Computed values

NaLaCu<sub>2</sub>F<sub>8</sub> in I422, no. 97; r²SCAN+U; ΔE<sub>f</sub>: -2.94 eV/atom
calcium hexafluoroarsenate in I-42d, no. 122; r2SCAN; ΔE<sub>f</sub>: -2.71 eV/atom
Co5InGa4 in P4/mmm; r2SCAN; average Bader volume of Co: 12.3 Å³; average Bader volume of In: 15.8 Å³; average Bader volume of Ga: 11.6 Å³
niobium dioxide bromide in Pnma, no. 62; r²SCAN+rVV10 shifted to the HSE06 gap; index of refraction along a at a wavelength of 589 nm: 2.38; refractive index n<sub>b</sub> at 589 nm: 2.46; index of refraction along c at a wavelength of 589 nm: 2.44
C10H8Ag3ClN2O4S2 in C2/c; r²SCAN+rVV10; mean atoms-in-molecules (AIM) charge on Cl: 3.26 e
Cr<sub>4</sub>Fe in C2/m, no. 12; r2SCAN; ρ × λ (worst axis): 343 ×10⁻¹⁶ Ω m²
Tl<sub>2</sub>InPuBr<sub>6</sub> in P2<sub>1</sub>/c, no. 14; r²SCAN+U; V/N: 36.9 Å^3/atom
tetragonal pentatantalum trisilicide; r2SCAN; Ta 5d projected DOS at the Fermi level (states/eV per Ta atom): 0.46; Si 3p projected DOS at the Fermi level (states/eV per Si atom): 0.070
HfTiFe in Imma, no. 74; r2SCAN; reflectivity for light of wavelength 450 nm: 55 %; reflectivity for light of wavelength 550 nm: 60 %; reflectivity for light of wavelength 633 nm: 59 %; reflectivity for light of wavelength 650 nm: 59 %
SrMg2Zn3 in Cmcm; r2SCAN; ρ × λ (worst axis): 21.2 ×10⁻¹⁶ Ω m²
CoPt in I4<sub>1</sub>/amd, no. 141; r2SCAN; number of electrons in occupied 3d states per Co atom: 7.6; normalized first moment of the occupied Co 3d projected density of states about E<sub>F</sub>: -2.75 eV; number of electrons in occupied 5d states per Pt atom: 9.0; normalized first moment of the occupied Pt 5d projected density of states about E<sub>F</sub>: -3.86 eV
Ti<sub>6</sub>FeP<sub>2</sub> in P-62m, no. 189; r2SCAN; number of electrons in occupied 3d states per Ti atom: 3.0; normalized first moment of the occupied Ti 3d projected density of states about E<sub>F</sub>: -1.65 eV; number of electrons in occupied 3d states per Fe atom: 6.9; normalized first moment of the occupied Fe 3d projected density of states about E<sub>F</sub>: -2.00 eV; number of electrons in occupied 3p states per P atom: 3.9; normalized first moment of the occupied P 3p projected density of states about E<sub>F</sub>: -4.18 eV
o-lithium tetrahydroborate; r2SCAN; effective electron mass in the b direction: 0.91 m_0; electron effective mass along a: 1.6 m_0; electron effective mass along the c axis: 2.9 m_0
CaTi4O9 in P4/n; r²SCAN shifted to the HSE06 gap; n(0): 2.02; optical dielectric constant: 4.09; refractive index n (λ = 589 nm): 2.07; long-wavelength birefringence: 0.253; birefringence value (Δn) at λ = 589 nm: 0.266; V-number: 33
CrIrGa2 in Fm-3m; r2SCAN; Cr 3d projected DOS at the Fermi level (states/eV per Cr atom): 0.76; Ir 5d projected DOS at the Fermi level (states/eV per Ir atom): 0.45; Ga 4s projected DOS at the Fermi level (states/eV per Ga atom): 0.063; Ga 4p projected DOS at the Fermi level (states/eV per Ga atom): 0.13
ScTi<sub>2</sub> in Cmcm, no. 63; r2SCAN; scandium electric field gradient (V<sub>zz</sub>): -3.00 ×10²¹ V/m²; asymmetry parameter η of the Sc EFG tensor: 0.37; Sc NQCC (absolute value): 15.9 MHz; highest NQR transition frequency for Sc: 3.37 MHz; titanium electric field gradient (V<sub>zz</sub>): -0.80 ×10²¹ V/m²; asymmetry parameter η of the Ti EFG tensor: 0.54